Ir3Cu in C2/m / BEEF-vdW / density of states within about 0.4 eV of the Fermi level: 0.935 states/eV per atom
Hf4NbN4 in I4/m, neutral N interstitial, 36-atom cell / vdW-DF3-opt1 / density of states within about 0.4 eV of the Fermi level: 0.320 states/eV per atom